With RPBE, we obtain for cubic Pd₇Ge (111) in Fm3̄m an adsorption energy of H by RPBE of -0.44 eV.